First-principles data

Pt2SSe in P-4m2 | SG4 | lowest optical phonon at the zone centre (negative if imaginary) 96.94 cm⁻¹
K2InBiI6 in R-3 | PET-MAD-S 1.6+D3(BJ) (machine-learned potential) | lowest optical phonon at the zone centre (negative if imaginary) 30.12 cm⁻¹